Computed values

1. Cs2RhF6 (P-3m1): r²SCAN mean atomic volume 18.5 A^3/atom